First-principles data

pseudomorphic Al0.25Ga0.75N/GaN(0001), Ga atom (bonded to 3 N at 1.86 to 1.87 Å; 2.4 Å from the defect's centre; 3.4 Å into the GaN from the interface at the Ga face (0001) of GaN) at an N vacancy (charge +3; 4.2 Å into the GaN from the interface at the Ga face (0001) of GaN) in a stack / r²SCAN ΔSCF on HSE06 geometries (remark: atoms' shifts narrowly missed their lab check; one small model of the interface; the alloy is an ordered stand-in; a final state kept from drawing electrons into an empty level) / core-level Ga 2p binding-energy shift (relative to the mean line inside the GaN without the defect): 1.84 eV
a-GaZnO (Ga:Zn = 5:1), Ga atom (neighbours O at 1.82, 1.84, 1.89 and 1.90 Å; nearest metal Ga at 3.06 Å; 2.35 Å from the defect) at interstitial H (charge +1; as a hydroxyl; nearest metals Ga at 2.4 Å, Ga at 2.5 Å, Ga at 2.7 Å, Ga at 3.1 Å and Ga at 3.4 Å) / HSE06 ΔSCF on r²SCAN geometries (remark: not checked against measurements; a learned potential made the glass; includes a lasting rearrangement of the glass; without the cell's charged background, about 0.2 eV higher per unit of positive charge) / core-level Ga 2p binding-energy shift (relative to its element's mean in the defect-free film): 0.62 eV
a-InGaO (In:Ga = 1:5), Ga atom (with a share of the trapped electrons; neighbours O at 1.93, 1.96 and 2.00 Å; nearest metal Ga at 2.62 Å; 1.3 Å from the defect) at an O vacancy (charge 0; the missing O was bonded to 1 In and 2 Ga; nearest metals Ga at 1.3 Å, Ga at 1.4 Å, In at 2.6 Å, Ga at 3.3 Å and In at 3.7 Å) / r²SCAN ΔSCF (remark: not checked against measurements; a learned potential made the glass) / core-level Ga 2p binding-energy shift (relative to its element's mean in the defect-free film): -0.25 eV
amorphous In-Ga-Zn oxide (In:Ga:Zn = 2:1:3), Ga atom (neighbours O at 1.86, 1.89, 1.89 and 1.93 Å; H at 1.82 Å; nearest metal Zn at 2.87 Å; 1.82 Å from the defect) at an O vacancy with two H 3.6 and 3.9 Å away (charge +2; as one H on metal and a hydroxyl; the missing O was bonded to 1 In and 3 Zn; the metals nearest to the vacant site are Zn at 1.7 Å, Zn at 2.2 Å, Zn at 2.2 Å, In at 2.5 Å and Zn at 3.0 Å) / LAK ΔSCF on r²SCAN geometries (remark: not checked against measurements; a learned potential made the glass; without the cell's charged background, about 0.2 eV higher per unit of positive charge) / core-level Ga 2p binding-energy shift (relative to its element's mean in the defect-free film): -0.07 eV
a-InGaO (In:Ga = 1:1), Ga atom (neighbours O at 1.84, 1.85 and 1.87 Å; H at 1.65 Å; nearest metal Ga at 2.98 Å; 1.65 Å from the defect) at an O vacancy holding two H (charge 0; as two H on metals; the missing O was bonded to 3 Ga; nearest metals Ga at 1.6 Å, Ga at 2.1 Å, Ga at 2.4 Å, In at 3.3 Å and Ga at 3.4 Å) / r²SCAN ΔSCF (remark: not checked against measurements; a learned potential made the glass; includes a lasting rearrangement of the glass) / core-level Ga 2p binding-energy shift (relative to its element's mean in the defect-free film): 0.23 eV
amorphous In-Ga-Zn oxide (In:Ga:Zn = 10:1:1), Ga atom (with a share of the trapped electrons; neighbours O at 1.84, 1.88 and 1.94 Å; nearest metal In at 2.90 Å; 1.72 Å from the defect) at an O vacancy (charge 0; the missing O was bonded to 3 In and 1 Ga; nearest metals Ga at 1.7 Å, In at 1.9 Å, In at 2.4 Å, In at 2.9 Å and In at 3.5 Å) / r²SCAN ΔSCF (remark: not checked against measurements; a learned potential made the glass) / core-level Ga 2p binding-energy shift (relative to its element's mean in the defect-free film): -0.37 eV
β-Ga2O3(-201) capped with amorphous SiO2, Ga atom (bonded to 1 H at 1.60 Å and 3 O at 1.81 to 1.88 Å; bonded to the added H; 0.6 Å into the β-Ga2O3 from the interface) at interstitial H (charge -1; 1.1 Å into the β-Ga2O3 from the interface) in a stack / r²SCAN ΔSCF on HSE06 geometries (remark: atoms' shifts narrowly missed their lab check; one small model of the interface; includes a wider rearrangement of the stack; a lower structure may be missing) / core-level Ga 2p binding-energy shift (relative to the same atom without the defect): -0.94 eV
a-InGaO (In:Ga = 1:2), Ga atom (neighbours O at 1.81, 1.84, 1.86 and 1.90 Å; nearest metal Ga at 2.70 Å; 3.43 Å from the defect) at an O vacancy (charge +2; the missing O was bonded to 1 In and 2 Ga; nearest metals Ga at 2.1 Å, In at 2.1 Å, Ga at 2.2 Å, Ga at 2.6 Å and Ga at 3.4 Å) / LAK ΔSCF on r²SCAN geometries (remark: not checked against measurements; a learned potential made the glass; without the cell's charged background, about 0.2 eV higher per unit of positive charge) / core-level Ga 2p binding-energy shift (relative to its element's mean in the defect-free film): 0.41 eV
Ga2O3 with an amorphous structure, Ga atom (with a share of the trapped electrons; neighbours O at 1.90, 1.90 and 1.94 Å; H at 2.13 Å; nearest metal Ga at 2.41 Å; 1.68 Å from the defect) at an O vacancy holding one H (charge -1; as H on metal; the missing O was bonded to 3 Ga; nearest metals Ga at 1.7 Å, Ga at 1.7 Å, Ga at 2.0 Å, Ga at 3.3 Å and Ga at 3.3 Å) / r²SCAN ΔSCF (remark: not checked against measurements; a learned potential made the glass; metals trap two of the electrons; without the cell's charged background, about 0.2 eV higher per unit of positive charge) / core-level Ga 2p binding-energy shift (relative to its element's mean in the defect-free film): -0.94 eV
amorphous 1:4:1 indium-gallium-zinc oxide, Ga atom (with a share of the trapped electrons; neighbours O at 1.83, 1.86 and 1.96 Å; nearest metal In at 2.62 Å; 3.91 Å from the defect) at interstitial H (charge -1; as a hydroxyl; nearest metals Zn at 2.4 Å, Ga at 2.4 Å, Ga at 2.4 Å, Ga at 2.5 Å and Ga at 2.7 Å) / HSE06 ΔSCF on r²SCAN geometries (remark: not checked against measurements; a learned potential made the glass; metals trap two of the electrons, and in HSE06 such forms are almost never as stable as charge +1; includes a lasting rearrangement of the glass; without the cell's charged background, about 0.2 eV higher per unit of positive charge) / core-level Ga 2p binding-energy shift (relative to its element's mean in the defect-free film): -0.73 eV
amorphous Ga-Zn oxide (Ga:Zn = 1:2), Ga atom (neighbours O at 1.80, 1.83, 1.84 and 1.88 Å; nearest metal Ga at 3.05 Å), defect-free, quenched sample 3 / LAK ΔSCF on r²SCAN geometries (remark: not checked against measurements; a learned potential made the glass) / core-level Ga 2p binding-energy shift (relative to its element's mean in the defect-free film): 0.31 eV
amorphous In-Ga oxide (In:Ga = 2:1), Ga atom (neighbours O at 1.83, 1.86, 1.86, 2.02 and 2.34 Å; nearest metal In at 3.11 Å; 3.08 Å from the defect) at interstitial H (charge +1; as a hydroxyl; nearest metals Ga at 2.4 Å, In at 2.6 Å, Ga at 2.8 Å, Ga at 2.9 Å and In at 3.0 Å) / r²SCAN ΔSCF (remark: not checked against measurements; a learned potential made the glass; without the cell's charged background, about 0.2 eV higher per unit of positive charge) / core-level Ga 2p binding-energy shift (relative to its element's mean in the defect-free film): 0.23 eV